Computed values

In$_{4}$SnSe$_{7}$ in Pmn2$_{1}$, #31
functional: r²SCAN+rVV10
V$_{zz}$ at the Sn nucleus: -13.8 ×10²¹ V/m²
η$_{Q}$(Sn): 0.48

Cu2At3 in Imm2
functional: r²SCAN+rVV10
V$_{zz}$ at the Cu nucleus: -1.05 ×10²¹ V/m²
η$_{Q}$(Cu): 0.05
magnitude of the Cu quadrupole coupling constant: 5.58 MHz
max. NQR freq. (Cu): 2.79 MHz

BaPuS$_{3}$ in Pnma, #62
functional: r²SCAN+rVV10
V$_{zz}$ at the Ba nucleus: -4.20 ×10²¹ V/m²
η$_{Q}$(Ba): 0.47
magnitude of the Ba quadrupole coupling constant: 24.0 MHz
max. NQR freq. (Ba): 12.4 MHz

Ba3Al2PuO8 in P-3m1
functional: r²SCAN+U
V$_{zz}$ at the Al nucleus: -2.89 ×10²¹ V/m²
η$_{Q}$(Al): 0.00
magnitude of the Al quadrupole coupling constant: 10.3 MHz
max. NQR freq. (Al): 3.08 MHz

Ba$_{2}$Ag$_{8}$S$_{7}$ in Pmn2$_{1}$, #31
functional: DFT-r2SCAN
V$_{zz}$ at the Ba nucleus: -3.08 ×10²¹ V/m²
η$_{Q}$(Ba): 0.41
magnitude of the Ba quadrupole coupling constant: 17.5 MHz
max. NQR freq. (Ba): 9.01 MHz

PtBi2S in R-3m
functional: DFT-r2SCAN
V$_{zz}$ at the Bi nucleus: 8.85 ×10²¹ V/m²
η$_{Q}$(Bi): 0.00
magnitude of the Bi quadrupole coupling constant: 90.3 MHz
max. NQR freq. (Bi): 15.1 MHz
V$_{zz}$ at the S nucleus: 1.28 ×10²¹ V/m²
η$_{Q}$(S): 0.00

Y$_{2}$CrC$_{2}$ in C2/m, #12
functional: DFT-r2SCAN
V$_{zz}$ at the Cr nucleus: -11.5 ×10²¹ V/m²
η$_{Q}$(Cr): 0.93
magnitude of the Cr quadrupole coupling constant: 41.8 MHz
max. NQR freq. (Cr): 23.7 MHz

KCdAcCl$_{6}$ in P-31c, #163
functional: r²SCAN+rVV10
V$_{zz}$ at the Ac nucleus: 13.1 ×10²¹ V/m²
η$_{Q}$(Ac): 0.00
V$_{zz}$ at the Cl nucleus: 5.55 ×10²¹ V/m²
η$_{Q}$(Cl): 0.78
magnitude of the Cl quadrupole coupling constant: 11.0 MHz
max. NQR freq. (Cl): 6.01 MHz